crystal	system	functional	remark	P 2p3/2 BE (vs. Si VBM, calibrated to one measured peak) [eV]
Si(001)–HfO₂ interface	added P atom (bonded to 1 O at 1.66 Å and 2 Si at 2.32 to 2.33 Å; 0.4 Å into the Si from the interface) at a Si dangling bond (backed by two Si and one O) with P in place of the Si (charge 0; 0.4 Å into the Si from the interface) in a stack	PBEsol ΔSCF on HSE06 geometries	atoms' shifts narrowly missed their lab check; one small model of the interface	130.08